First-principles data

With optB88-vdW//rev-vdW-DF2, we obtain for the reaction O2* → 2 O* on Ni-terminated δ-Ni2Si(100) (axes b < a < c) (remark: the same calculation in rev-vdW-DF2 missed its lab check; it probably has a faster way to split) an E_a from the adsorbed reactant of 0.09 eV and an apparent activation energy relative to the gas-phase reactant of -1.76 eV.
With r2SCAN+rVV10, we obtain for one CO2 molecule in a-SiOCN containing 11 at.% H (Si₄₀O₄₀N₁₈C₁₀H₁₄ cell) (at one cell's bottleneck, in a ring of 8 Si, 1 C, 2 N and 5 O atoms, centred 2.17 Å from the nearest atom of the undisturbed glass, closest contact C to H 2.35 Å, at the transition state) (remark: the glass is a bond-switching model; for the intact gas, which may also react with the glass) an atoms-in-molecules (AIM) net molecular charge of -0.04 e, a length of the molecule's longest bond of 1.170 angstrom, a max. glass-atom displacement of 0.20 angstrom and an E_strain (glass) of 0.09 eV.
Calculations on pseudomorphic titanium on molybdenum (110) with GGA-PBEsol (remark: the same calculation in r2SCAN+rVV10 missed its lab check on wetting) yield a layer 1 addition energy per atom, relative to the equilibrium bulk metal (negative: wets) of -0.55 eV, an energy change per atom on transferring metal from its unstrained bulk to monolayer 2 of 0.08 eV, an energy per unit area to cover the bare substrate with one monolayer taken from the bulk metal of -1.27 J m-2, a first-layer binding energy per atom with respect to isolated gas-phase atoms (positive if bound) of 6.37 eV and a subsurface burial energy of the first monolayer, per atom (negative if burial is favored) of 0.19 eV.
With DFT-LDA, we obtain for wurtzite Al₀.₆₇Sc₀.₃₃N with Mg on 12.5% of the cation sites and compensating vacancies on 4.17% of the N sites (fully relaxed, single Al₂₆Sc₁₆Mg₆N₄₆ SQS) (remark: the same calculation in r2SCAN+rVV10 missed its lab check) a kt2 (electromechanical coupling) of 37.1 %.
Calculations on an O atom (bonded to 1 In and 3 Zn; 2.85 Å from the defect) at interstitial H (charge +1; as a hydroxyl; nearest metals Ga at 2.4 Å, Zn at 2.4 Å, Zn at 2.6 Å, Zn at 2.9 Å and Zn at 3.2 Å) in a-InGaZnO₄ model prepared by cooling at 270 K/ps with r²SCAN (remark: not checked against measurements; a learned potential made the glass; without the cell's charged background, about 0.2 eV higher per unit of positive charge; with the core hole its sign may differ) yield an initial-state O 1s core-level binding energy shift relative to the O average in the defect-free film of 0.49 eV and an O 1s binding energy shift in the initial-state approximation, relative to the same atom without the defect of 0.09 eV.
With scalar-relativistic ωB97M-V, we obtain for an isolated pair of neutral Sr and Ru atoms (lowest electronic state found, classical scattering by the repulsive part of the potential, by centre-of-mass energy) (remark: not checked against measurements) a σ_m at 100 eV of 4.54 Å², a σ_m at 300 eV of 3.00 Å², a σ_m at 1000 eV of 1.70 Å² and a σ_m at 3000 eV of 0.888 Å².
Calculations on Mg on Al's site in wurtzite AlN in P63mc (charge -1, atom: Al with 4 N at 1.84 to 1.91 Å, 3.1 Å from the defect) with r2SCAN ΔSCF (remark: such values missed their lab check, which had only other elements) yield an Al 2p XPS chemical shift relative to the defect-free host of -0.64 eV, an initial-state component of the aluminum 2p XPS chemical shift, referenced to the defect-free host of -0.63 eV and a ΔE_B(Al 2p) due to final-state effects (vs. the pristine host) of -0.01 eV.
With r2SCAN-D4//PBE0-D3(BJ), we obtain for the gas-phase reaction GeH3(OEt) → GeH2 + EtOH (remark: not checked against measurements) a ΔH_298K for the reaction of 187.8 kJ mol⁻¹.
Calculations on an isolated Cu adatom at an Ni-alloyed A-type step edge on Cu(111) (Ni in alternate edge sites) with GGA-PBEsol (remark: the added element's arrangement is assumed) yield an energy at the lower step edge relative to the terrace of -0.766 eV.
Calculations on Cl⁻ formation from gas-phase ZrCl₄(NH₃)⁻ by neutral loss of ZrCl₃(NH₃) with ωB97M-V//ωB97X-D3(BJ) (remark: not checked against measurements) yield a dissociation energy D_0 of 2.51 eV.
Calculations on the gas-phase dissociative electron attachment e⁻ + MoCl4(NEt2) → MoCl3(NEt2) + Cl⁻ with B2GP-PLYP-D3(BJ)//ωB97X-D3(BJ) (remark: not checked against measurements) yield a thermochemical onset at 0 K of -1.01 eV.
With transition-state theory on r2SCAN+rVV10, we obtain for tricarbonyl(trimethylenemethane)ruthenium adsorbed on a full inhibitor layer of acetylacetone (enol) (bound by Hacac → C5H7O2* + ½ H2; 2.7 per nm²) on clean Co(0001) surface (10 Pa gas pressure, 1.47 nm² cell) (remark: not checked against measurements; with estimated vibrations) a log10(θ) at adsorption-desorption equilibrium for the intact molecule, 250 °C, reactions ignored of -9.3.
Calculations on upward diffusion of subsurface fluorine at the Al/Ni-terminated (110) facet of NiAl (1.4 × 10¹⁴ F atoms/cm², migration from the most favorable site 2.15–4.3 Å deep to the most favorable one no deeper than 2.15 Å) with rev-vdW-DF2 (remark: not checked against measurements) yield an overall ΔE‡ (no ZPE correction) of 0.22 eV, a zero-point energy correction to the barrier of -0.01 eV and an attempt frequency at 300 °C of 5.2e+12 s⁻¹.
Calculations on interstitial Si in zinc-blende AlP in F-43m (charge +2, no free-carrier scattering, 1e20 defects/cm³) with PBEsol (partly with r2SCAN force constants) + T-matrix and Boltzmann transport (remark: the same calculation in r2SCAN missed its lab check on dopants that give free carriers; the defect's scattering is probably a little low) yield a mean phonon-defect scattering rate τ⁻¹ at 1 THz from the force-constant perturbation V_K alone of 0.39 ns⁻¹, a mean phonon-defect scattering rate τ⁻¹ at 1.5 THz from the force-constant perturbation V_K alone of 4.0 ns⁻¹, a mean phonon-defect scattering rate τ⁻¹ at 2 THz from the force-constant perturbation V_K alone of 87 ns⁻¹, a mean phonon-defect scattering rate τ⁻¹ at 3 THz from the force-constant perturbation V_K alone of 98 ns⁻¹, a mean phonon-defect scattering rate τ⁻¹ at 4 THz from the force-constant perturbation V_K alone of 110 ns⁻¹ and a mean phonon-defect scattering rate τ⁻¹ at 6 THz from the force-constant perturbation V_K alone of 98 ns⁻¹.
With r2SCAN+rVV10, we obtain for charge-compensated Ta-doped polar orthorhombic HfO₂ (Pca2_1) with Ta on 12.5% and vacancies on 3.12% of the cation sites (zero pressure, single Hf₂₇Ta₄O₆₄ SQS realization, uniform (no nucleation or domain walls) switching through the tetragonal phase) (remark: not checked against measurements; the tetragonal structure is distorted) a polarisation switching barrier of 74.9 meV per formula unit, a relative energy of the reversed state (initial state = 0, dopants not redistributed) of 3.6 meV per formula unit and a P_s = ΔP/2 along the c axis of 56.1 μC/cm2.
With r2SCAN+rVV10, we obtain for the reaction PH3 → PH2* + H* (opening one of the surface's Si-Si bonds) on (110)-oriented silicon terminated with one hydrogen per topmost surface atom (in-plane cell area 1.25 nm²) (remark: this method missed its lab check on barriers) a transition-state energy relative to the adsorbed state of 1.89 eV and a ΔE_TS (vs. separated reactants) of 1.74 eV.
With HSE, we obtain for N-doped amorphous In-Ga-O (one N_O, In:Ga = 2:1) (O site originally coordinated by two Ga at 1.87 and 1.89 Å and two In at 2.41 and 2.47 Å) (remark: a learned potential made the glass; not checked against measurements, and a related check on crystals missed; a single hole may be bound too weakly; one site in one model; a lower form of another sort isn't counted) an effective two-electron correlation energy (U_eff) of -0.48 eV.
With r2SCAN+rVV10, we obtain for an unsupported (100) thin film of brookite-phase TiO₂ with 6 cation layers (hkl in the 9.2 × 5.4 × 5.1 Å cell setting, 1 HCl/28 Å² adsorbed on each face) (remark: the same calculation in HSE06 missed its lab check; sensitive to the arrangement of H; the k-mesh can miss a band edge) an ionization energy from the bulk VBM averaged over both surfaces of 8.48 eV.
With r²SCAN, we obtain for an O atom (bonded to 2 In and 2 Ga; 3.33 Å from the defect) at interstitial H (charge +1; as a hydroxyl; nearest metals Ga at 2.4 Å, Ga at 2.4 Å, In at 2.9 Å, In at 3.1 Å and Ga at 3.1 Å) in amorphous In-Ga-Zn oxide (In:Ga:Zn = 2:2:1) (remark: not checked against measurements; a learned potential made the glass; without the cell's charged background, about 0.2 eV higher per unit of positive charge; with the core hole its sign may differ) an initial-state O 1s core-level binding energy shift relative to the O average in the defect-free film of 0.58 eV and an O 1s binding energy shift in the initial-state approximation, relative to the same atom without the defect of 0.17 eV.
Calculations on (Sr, Ge)-codoped w-GaN with Sr on 16.7% and Ge on 16.7% of cation sites (zero stress, one Ga₃₂Sr₈Ge₈N₄₈ special quasirandom structure (SQS), single-domain) with DFT-LDA (remark: the same calculation in r2SCAN+rVV10 missed its lab check; linear only in small strains) yield a d31 of -1.9 pm/V and a d15 of -5.0 pm/V.
Calculations on the reaction [C2H3O2]* + Mo(cht)(CO)3 → [C2H3O2]Mo(cht)(CO)2* + CO (Mo(cht)(CO)3 = tricarbonyl(cycloheptatriene)molybdenum) at a full inhibitor layer of acetic acid (bound by AcOH → C2H3O2* + ½ H2; 7.4 per nm²) on clean W(110) surface (in-plane cell area 1.48 nm²) with optB88-vdW//r2SCAN+rVV10 (remark: not checked against measurements) yield a ΔE, separated reactants → adsorbed products of 0.75 eV and a reaction energy between isolated reactants and isolated products of 0.96 eV.
Calculations on a neutral Ge atom on Si's site in H-covered Si(001)-2×1, strained by +3.0% in its plane (2.51 nm² cell) with r2SCAN+rVV10 (remark: this method missed its lab check) yield a ΔE(9→top), negative when favorable of 0.11 eV, an energy of the atom in the second layer relative to the ninth layer of -0.02 eV, an E(layer 3, between dimer rows) − E(layer 9) of -0.04 eV, a segregation energy to the 3rd atomic layer from the 9th, under a dimer row (negative = energetically favored) of 0.04 eV, a fourth-layer segregation energy between the dimer rows, referenced to the ninth layer, negative if favourable of -0.04 eV and an energy of the atom in the fourth layer under a dimer row relative to the ninth layer of 0.04 eV.
Calculations on the gas-phase reaction WO2Br2 + SiH4 → WO2HBr + SiH3Br with transition-state theory on ωB97M-V//PBE0-D3(BJ) (remark: not checked against measurements) yield a log10 of the reaction frequency per molecule (s⁻¹) in 100 Pa of co-reactant at 200 °C of -9.2, a log10 of the reaction frequency per molecule (s⁻¹) in 100 Pa of co-reactant at 300 °C of -7.1 and a log10 of the reaction frequency per molecule (s⁻¹) in 100 Pa of co-reactant at 400 °C of -5.6.
With rev-vdW-DF2, we obtain for SiH₃SiHSiH₃/PtSi(011), Si-terminated, axes b < a < c a net Bader charge of the adsorbate of 0.15 e, a work function change upon adsorption at one adsorbate per 1.58 nm² of -0.16 eV and a largest harmonic frequency of the adsorbed species of 2155 cm-1.